First-principles data

At the r2SCAN+rVV10 level, Rb4In2S5 (P-1) shows a second-order elastic constant C24 of -3.8 GPa, a second-order elastic constant C25 of 0.8 GPa, a second-order elastic constant C26 of -0.3 GPa, a second-order elastic constant C34 of 3.3 GPa, a second-order elastic constant C35 of 1.2 GPa and a second-order elastic constant C36 of -3.0 GPa. According to r²SCAN, Fe1 Ir3 Zr2 (No. 166) has a second-order elastic constant C11 of 396 GPa, a second-order elastic constant C12 of 129 GPa, a second-order elastic constant C13 of 150 GPa, a second-order elastic constant C33 of 404 GPa, a second-order elastic constant C44 of 81.8 GPa and a second-order elastic constant C14 of 10.3 GPa. According to r²SCAN, LaPtAuSi2 (P4/nmm) has a second-order elastic constant C11 of 226 GPa, a second-order elastic constant C12 of 76.7 GPa, a second-order elastic constant C13 of 104 GPa, a second-order elastic constant C33 of 218 GPa, a second-order elastic constant C44 of 76.2 GPa and a second-order elastic constant C66 of 47.5 GPa. At the r2SCAN+rVV10 level, La4 N2 Te3 (No. 12) shows a second-order elastic constant C46 of 4.8 GPa. According to r2SCAN+rVV10, C12H14O2 (No. 2) has a second-order elastic constant C11 of 16.4 GPa, a second-order elastic constant C12 of 8.6 GPa, a second-order elastic constant C13 of 12.8 GPa, a second-order elastic constant C22 of 21.3 GPa, a second-order elastic constant C23 of 11.4 GPa and a second-order elastic constant C33 of 30.4 GPa. At the r²SCAN level, Au1 Se5 Y6 (No. 12) shows a second-order elastic constant C44 of 59.9 GPa, a second-order elastic constant C55 of 59.0 GPa, a second-order elastic constant C66 of 44.1 GPa, a second-order elastic constant C15 of -19.9 GPa, a second-order elastic constant C25 of 20.2 GPa and a second-order elastic constant C35 of -0.9 GPa. At the r2SCAN+rVV10 level, Cl2 Cs1 O3 Se1 Y1 (No. 14) shows a second-order elastic constant C44 of 4.6 GPa, a second-order elastic constant C55 of 8.1 GPa, a second-order elastic constant C66 of 13.7 GPa, a second-order elastic constant C15 of 0.9 GPa, a second-order elastic constant C25 of 1.2 GPa and a second-order elastic constant C35 of 4.3 GPa. According to r²SCAN, Al3 As4 Ga1 (No. 215) has a second-order elastic constant C11 of 117 GPa, a second-order elastic constant C12 of 54.1 GPa and a second-order elastic constant C44 of 58.5 GPa. At the r²SCAN level, La1 P1 Pt1 (No. 194) shows a second-order elastic constant C11 of 215 GPa, a second-order elastic constant C12 of 111 GPa, a second-order elastic constant C13 of 79.3 GPa, a second-order elastic constant C33 of 157 GPa and a second-order elastic constant C44 of 45.1 GPa. According to r²SCAN, B2 Na2 Se7 (No. 15) has a second-order elastic constant C44 of 5.1 GPa, a second-order elastic constant C55 of 18.6 GPa, a second-order elastic constant C66 of 8.6 GPa, a second-order elastic constant C15 of 9.1 GPa, a second-order elastic constant C25 of 0.1 GPa and a second-order elastic constant C35 of 8.2 GPa. At the r²SCAN level, C2 In3 La9 (No. 164) shows a second-order elastic constant C11 of 85.7 GPa, a second-order elastic constant C12 of 23.7 GPa, a second-order elastic constant C13 of 22.9 GPa, a second-order elastic constant C33 of 87.9 GPa, a second-order elastic constant C44 of 30.8 GPa and a second-order elastic constant C14 of -0.1 GPa. At the r2SCAN+rVV10 level, C12H8BrFO (Cc) shows a second-order elastic constant C44 of 1.7 GPa, a second-order elastic constant C55 of 2.4 GPa, a second-order elastic constant C66 of 7.1 GPa, a second-order elastic constant C15 of -1.7 GPa, a second-order elastic constant C25 of -1.3 GPa and a second-order elastic constant C35 of 0.0 GPa. According to r2SCAN+rVV10, Bi1 La2 Mg1 (No. 123) has a second-order elastic constant C11 of 83.1 GPa, a second-order elastic constant C12 of 35.8 GPa, a second-order elastic constant C13 of 26.6 GPa, a second-order elastic constant C33 of 71.9 GPa, a second-order elastic constant C44 of 29.8 GPa and a second-order elastic constant C66 of 43.1 GPa. At the r²SCAN level, Al7 La2 Mg1 (No. 115) shows a second-order elastic constant C11 of 100 GPa, a second-order elastic constant C12 of 44.4 GPa, a second-order elastic constant C13 of 54.9 GPa, a second-order elastic constant C33 of 109 GPa, a second-order elastic constant C44 of 36.4 GPa and a second-order elastic constant C66 of 46.9 GPa. According to r²SCAN, Nb14 S5 (No. 62) has a second-order elastic constant C44 of 97.0 GPa, a second-order elastic constant C55 of 84.0 GPa and a second-order elastic constant C66 of 88.0 GPa. According to r²SCAN, Sb1 Si1 Ti1 (No. 129) has a second-order elastic constant C11 of 225 GPa, a second-order elastic constant C12 of 74.2 GPa, a second-order elastic constant C13 of 57.4 GPa, a second-order elastic constant C33 of 226 GPa, a second-order elastic constant C44 of 105 GPa and a second-order elastic constant C66 of 122 GPa.